Calculated properties

We ran HISS on Ti3VTe6 (R-3) and found that its volume per atom is 27.5 Å^3/atom.
When rhombohedral Mg<sub>4</sub>PdZn<sub>2</sub> (R-3m) is calculated with DFT (r2SCAN), the volume per atom is 18.5 Å^3/atom.
When cubic Ga<sub>4</sub>P<sub>3</sub>N (Pm-3m) is calculated with DFT (r2SCAN), the volume per atom is 15.1 Å^3/atom.
When tetragonal AuAl<sub>8</sub> (I4/mmm) is calculated with DFT-PBEsol, the volume per atom is 16.1 Å^3/atom.